DFT-PBEsol run on Ge6STe5 (C2/m) (remark: doubtful: the gap is so narrow that the bands may be inverted) finished: electron effective mass = 0.04 m_e
vdW-DF3-opt1 run on BaSrScSbO6 (F-43m) finished: electron effective mass = 0.58 m_e
DFT-PBEsol run on CsScO2 (P4/nmm) finished: electron effective mass = 0.99 m_e
PBEsol+U run on Sr2CdO2ClBr (I4mm) finished: electron effective mass = 0.30 m_e